[r2SCAN+U] CeInGa₂I₆ [R3]: theoretical electronic band gap = 1.46 eV
[r2SCAN+U+rVV10] CoH₂Br₂ [C2/m]: theoretical electronic band gap = 2.65 eV
[r2SCAN+U] La₄NiFe₃O₁₂ [P1̄]: theoretical electronic band gap = 0.00 eV
[HSE06] La₄Pt₆O₁₉ [I23]: theoretical electronic band gap = 0.00 eV
[HSE06] Cs₃Sm₂TbTe₆ [C2/m] (remark: 4f levels left out): theoretical electronic band gap = 1.87 eV
[GW (G0W0@r2SCAN)] Cd₅(BO₃)₃F [Cm]: theoretical electronic band gap = 4.00 eV
[r2SCAN] RaHgAs₂O₇ [P1̄]: theoretical electronic band gap = 2.24 eV
[HSE06] Na₃GaH₆ [Cmc2₁]: theoretical electronic band gap = 3.52 eV
[r2SCAN] Na3Ca2NpS6 [C2/m]: theoretical electronic band gap = 0.81 eV
[r2SCAN] Sc2Pt2Ge3 [Cmcm]: theoretical electronic band gap = 0.00 eV
[HSE06] BN₂S₂OF₇ [P2₁/m]: theoretical electronic band gap = 7.52 eV
[r2SCAN] AlB2-type lutetium diboride: theoretical electronic band gap = 0.00 eV
[HSE06] Pb₂YSbO₆ [C2/c]: theoretical electronic band gap = 3.95 eV
[HSE06] Bi₆SnO₁₂ [R3̄]: theoretical electronic band gap = 0.00 eV
[HSE06] MnMoF₅ [C2/c]: theoretical electronic band gap = 3.57 eV
[HSE06] ordered CoTe₀.₅Se₁.₅ [C2/m]: theoretical electronic band gap = 0.00 eV
[HSE06] TcO2 [P21/c]: theoretical electronic band gap = 1.78 eV
[r2SCAN+rVV10] C₂₆H₁₉N₃O₆ [C2]: theoretical electronic band gap = 2.38 eV
[HSE06] CrVF₅ [C2/c]: theoretical electronic band gap = 2.28 eV
[HSE06] Cu₃(OH)₂F₄ [P2₁/c]: theoretical electronic band gap = 4.55 eV
[HSE06] AgCuPtO₄ [C2/m]: theoretical electronic band gap = 0.78 eV
[r2SCAN+rVV10] Zr₂PTe₂ [R3̄m]: theoretical electronic band gap = 0.00 eV
[HSE06] SrAl2H8 [C2/m]: theoretical electronic band gap = 4.63 eV
[HSE06] Au₂PdSn [P4/mmm]: theoretical electronic band gap = 0.00 eV
[r2SCAN] Fe2Co4Zn2C [I4/mmm]: theoretical electronic band gap = 0.00 eV
[HSE06] BiU₃N₄ [P4/mmm]: theoretical electronic band gap = 0.00 eV
[r2SCAN+rVV10] Rb₂CuPuBr₆ [C2/m]: theoretical electronic band gap = 1.01 eV
[HSE06] Sc3SbO7 [Cmcm]: theoretical electronic band gap = 5.15 eV
[r2SCAN+rVV10] C₁₆H₁₂O [P1̄]: theoretical electronic band gap = 3.06 eV
[r2SCAN] Hf4Co2In3Ga2 [P2/m]: theoretical electronic band gap = 0.00 eV
[HSE06] KCeAuS₃ [Cmcm]: theoretical electronic band gap = 1.80 eV
[HSE06] BaSr2In2As4 [C2/m]: theoretical electronic band gap = 0.42 eV